{"compound": "carbon (C)", "space_group": "Fd-3m", "system": "substitutional Ag atom, charge +1, spin 1, about C3v symmetry, nucleus: C with 4 C at 1.53 to 1.55 Å, 2.29 Å from the atom with the most spin, mean of 3 alike", "method": "DD-PBE0 on HSE06 geometries", "A_iso(¹³C) [MHz]": 11.8, "dipolar part of the ¹³C hyperfine interaction, (A∥ − A_iso)/2 [MHz]": 1.82, "∫(ρ↑ − ρ↓) dV over the atom's Voronoi cell [electrons]": 0.027}